DFT results

Calculations on interstitial H in a heterostructure of amorphous HfO2 between TaN(001) electrodes carrying 4.8 extra O per square nanometre (1.8 Å from the outermost atomic plane of the electrode at interface 1, 8.0×10¹³ cm⁻²) with HSE06 hybrid DFT (remark: one site in one model; not checked against measurements) yield a defect formation energy for electrons exchanged with the electrode Fermi level, with respect to H2 molecules of 0.34 eV. With ωB97M-V//ωB97X-D3(BJ), we obtain for gaseous Sb(iPr)Cl (name: chloro(isopropyl)antimony) (remark: not checked against measurements) an AIE of 7.69 eV. With r²SCAN + transition-state theory, we obtain for O-vacancy defect in a-In-Ga-Zn-O of metal composition In:Ga:Zn = 1:1:2 (atomic) (N = 162 atoms, sample 6) (remark: a learned potential made the glass; not checked against measurements) an activation energy of the defect's diffusivity at charge +2, 100 to 400 °C of 1.23 eV and a log10 of the Arrhenius prefactor of the diffusivity in cm²/s for charge +2 between 100 and 400 °C of -1.4. Calculations on one Sr atom on free-standing monolayer h-BN with a single N vacancy with RPBE on r²SCAN+rVV10 geometries (remark: not checked against measurements) yield an E_a for penetration of the sheet from above, from the landing site of 5.91 eV and a permeation barrier through the sheet from the lower side, relative to the adsorption site where the atom lands of 5.91 eV. Calculations on the reaction 2 MoOF4(g) + 3/2 SiH4(g) → Mo(s) + MoO2F2(g) + 3/2 SiF4(g) + 3 H2(g) with ωB97M(2) with measured sublimation enthalpies (remark: the same calculation in ωB97M-V missed its lab check) yield an enthalpy of reaction at 298 K of -7.35 eV. Calculations on the point defect Ni_In in InN with r²SCAN with HSE06 band edges (remark: a charge may not be stable; this method missed its lab check) yield a most positive thermodynamically stable charge state of 3 e and a lowest stable defect charge state of 0.00 e. With r²SCAN+rVV10, we obtain for an N atom (bonded to H and 2 Si, and to Ga of the surface; donating an H bond to O) of intact adsorbed SiMe3(NHSiMe3) on bare amorphous InGaZnO4 (coverage 0.86 per nm²) (remark: one small patch, and a learned potential made the glass; a bond of the surface opens) a r(N-H) of 1.05 Å, a smallest bond length d(N–Si) of 1.83 Å, a N-Si bond length (max) of 1.84 Å, a N–Ga bond length to the surface of 1.99 Å, a d(H···O) of the donated H-bond of 1.85 Å and a z coordinate relative to the highest non-hydrogen atom of the slab without adsorbate of 0.1 Å. Calculations on the second transition state in the aqueous oxidation of the Ge-Si bond of Ge(OSiH3)(SiH3)2-SiH3 (a cluster model of SiGe under its native oxide) by peracetic acid (3 further explicit waters, etchant at 1 mol/L, multistep oxidation; at this point: Ge-O forms, Ge-Si breaks, O-O breaks and H transfer) with B3LYP-D4/C-PCM yield a Ge–Si_LG distance (LG: leaving group) of 2.478 Å, a modulus of the imaginary frequency ω_i of 419 cm⁻¹, a Ge-O distance (forming bond) of 2.711 Å and a bond angle between the attacking and departing groups of 40 °. With r2SCAN meta-GGA, we obtain for H_i–N_Se in ZnSe (q = 0, C3v) a length of the H–N bond at the defect center in a supercell of 64 lattice sites with single-k-point sampling of 1.024 Å and a net μ_spin of 0 μB. With DFT (PBEsol), we obtain for randomly located carbon interstitial defects (C_i) in NiAl (space group Pm-3m) (11.8 defects/100 lattice sites, MLIP-chosen starting site) (remark: the interstitials may not be on their most stable site; many interstitials left their starting site; many defects may have changed form on relaxing; a cell changed shape, which a film might not allow) a typical C–C nearest-neighbor distance of 3.31 Å, a typical nearest-neighbor distance from C to Al of 2.01 Å, a typical nearest-neighbor distance from C to Ni of 1.88 Å, a typical Al–Al nearest-neighbor distance of 2.77 Å, a typical nearest-neighbor distance from Al to Ni of 2.40 Å and a typical Ni–Ni nearest-neighbor distance of 2.62 Å. With PBE0-D3(BJ), we obtain for gaseous BF3(NCMe) (NCMe: acetonitrile) a magnitude of the dipole moment of 8.72 D, an orbital energy of the HOMO of -10.16 eV, a calculated frontier orbital energy gap of 9.30 eV, a zero-point energy (ZPE) of 156.1 kJ mol⁻¹, a S⦵(298 K) of 361 J/(mol K) and a strongest IR band position (harmonic) of 1292 cm⁻¹. With PBEsol on HSE06 geometries, we obtain for the point defect V_Hf in hafnon (HfSiO4) (charge +1, spin 1/2, about C1 symmetry, nucleus: Si with 4 O at 1.62 to 1.63 Å, 3.43 Å from the atom with the most spin) (remark: the state is in doubt; the isotropic part lacks core polarization) an A_iso(²⁹Si) of 2.12 MHz and an anisotropic part b of the silicon-29 hyperfine interaction (where A∥ = a + 2b) of -0.25 MHz. With LC-ωPBE-D3(BJ)/SMD//B3LYP-D4, we obtain for the reaction H2SO4 + Si(OH)2(OSiH3)2 → Si(OH)2(OSiH3)(OS(O)2(OH)) + SiH3(OH) in aqueous solution (undissociated solutes at 1 mol L⁻¹ in pure water, no explicit solvent molecules) (remark: checked against only a few measurements) a Gibbs free energy change for the reaction at 25 °C of 21.7 kJ mol⁻¹. With BEEF-vdW on rev-vdW-DF2 geometries, we obtain for an ordered monolayer of the thiol C10H5F17S (R-SH → RS* + ½ H2, R = 1H,1H,2H,2H-perfluorodecyl) on (111) face of bare gold (coverage 2.75 molecules nm⁻², 1 per surface cell) (remark: this kind of calculation missed its lab check; without the metal adatoms that real thiolates bind; such changes were mostly too negative; without the herringbone reconstruction) a ΔΦ of -0.07 eV. Calculations on Cs2AgAuCl6 (space group Fm-3m) (r2SCAN-relaxed structure) with DFT (PBEsol) (remark: without dispersion, so weakly bound layers or chains may lie too far apart) yield a ballistic-limit conductance per cross-sectional area, current crossing the (001) plane of 0.177 ×10¹⁵ S/m², a ballistic-limit conductance per cross-sectional area, current crossing the (110) plane of 0.204 ×10¹⁵ S/m² and a ballistic-limit conductance per cross-sectional area, current crossing the (111) plane of 0.208 ×10¹⁵ S/m². With r²SCAN+rVV10, we obtain for the etch step *TiF + HF(g) → *TiF-F + H (on 1 O) (HF splitting its H-F bond; once the site has reacted with 1 HF) on bare anatase TiO2(101) (1.16 nm² cell) (remark: not checked against measurements; other bonds change too) an overall reaction energy of the same dissociative step from non-interacting reactants to the most stable final state found (which may not be bonded as written) of -0.11 eV.